DFT results

crystal  space group  system  functional  remark  result
monoclinic Ga2O3  -  defect pair of a Ti-for-Ga substitution and a Ca-for-Ga substitution, in its lowest form at each charge  HSE  the supercell may bias an open shell's anisotropy; it may have changed its form; not checked against measurements  transition level above the valence band top at -2% biaxial strain in the (001) plane (+1/0) 0.513 eV
monoclinic ZrO2  -  defect pair of a H interstitial defect and a Sc-for-Zr substitution, in its lowest form at each charge  HSE  the pair may not be bound; it may have changed its form; not checked against measurements  transition level above the valence band top at -2% biaxial strain in the (001) plane (0/-2) 4.389 eV
wurtzite GaN  P63mc  Fe on Ga's site next to a vacancy of Ga, in its lowest form at each charge  HSE  the spin is unsure; it may have changed its form; not checked against measurements  transition level above the valence band top at -2% biaxial strain in the (001) plane (0/-1) 1.337 eV
ZrHfO4  Pc  defect pair of a Sc-for-Hf substitution and a F-for-O substitution, an ordered alloy, in its lowest form at each charge  HSE  the supercell may bias an open shell's anisotropy; a charge isn't stable at this strain; not checked against measurements  transition level above the valence band top at -2% biaxial strain in the (001) plane (0/-1) 5.550 eV